| crystal | symmetry | case | method | remark | electron mass in HSE06, in the lightest direction [mₑ] | electron mass in HSE06, in the heaviest direction [mₑ] | assured density-of-states mass of the electrons in HSE06 [mₑ] | complexity factor of the electrons in HSE06 | assured complexity factor of the electrons in HSE06 | least vertical distance from the electrons' band to the next, near its edge, in HSE06 [eV] |
|---|---|---|---|---|---|---|---|---|---|---|
| triclinic ordered Ga0.5Al1.5O3 | P-1 | carriers: electrons | DFT-HSE06 | - | 0.36 | 0.40 | 0.37 | 1 | 1 | 2.39 |
| monoclinic O9 Si4 Sr1 | P2_1 | carriers: electrons | DFT-HSE06 | - | 0.48 | 0.51 | 0.49 | 1 | 1 | 1.4 |
| monoclinic zinc pyrophosphate | C2/c | carriers: electrons | DFT-HSE06 | - | 0.43 | 0.51 | 0.45 | 1 | 1 | 2.04 |
| triclinic Al2 Ge3 O9 | P-1 | carriers: electrons | DFT-HSE06 | - | 0.31 | 0.40 | 0.35 | 1 | 1 | 2.58 |
| triclinic In17 Mo2 O36 Pa1 Tc1 | P1 | carriers: electrons | DFT-HSE06 | without spin-orbit coupling | 6.01 | 10.57 | 4.69 | 0.6 | 0.6 | 0.04 |
| CaGaAl3O7 | C2 | carriers: electrons | DFT-HSE06 | - | 0.43 | 0.44 | 0.43 | 1 | 1 | 2.66 |